- copper (Cu) (space group Fm-3m), interstitial-substitutional O-S pair (S on the Cu site), 108-atom host supercell: r2SCAN O–S distance in the lowest-energy configuration found 3.19 Å